DFT results

When the band of the scissor of SiH2 bonded to N and O (one mode per cell) at the reacting site after the step O-SiMe3* + SiH2(NEt2)2 → O-SiH2(NEt2)* + SiMe3(NEt2) (earlier: SiMe3(NMe2) binds at O-H and loses NMe2 as HNMe2) on (101) surface of α-cristobalite SiO₂ with 4.9 Q³ silanols/nm² (1.6 nm² surface cell) is calculated with PBEsol (remark: such values missed their lab check in r2SCAN+rVV10; the product may have lower forms), the ν̃_harm is 913 cm-1.